Simulation summary

rutile GeO2 [P42/mnm], As on Ge's site next to As on Ge's site, charge +1, spin 1/2, about C2v symmetry, nucleus: Ge with 6 O at 1.85 to 1.92 Å, 2.87 Å from the atom with the most spin / PBEsol on HSE06 geometries (remark: this charge is never the stable one) / quadrupole coupling eQVzz/h of ⁷³Ge 16.3 MHz / net spin on the atom (in its Voronoi cell) 0.009 electrons